| crystal | symmetry | theory | result |
|---|---|---|---|
| Sc4C2Sb | Cmcm | r2SCAN | ρ × λ (worst axis) 143 ×10⁻¹⁶ Ω m² |
| Ti3Ga5 | Cmcm | r2SCAN | atomic volume 15.5 A^3/atom |